{"formula": "gas-phase dissociative ionization e⁻ + As(NMe2) → As⁺ + NMe2 + 2 e⁻", "xc": "ωB97M-V//ωB97X-D3(BJ)", "remark": "not checked against measurements; a ground state's spin is unsure; an atom's spin-orbit lowering may be too small", "thermochemical onset at 0 K [eV]": 11.81}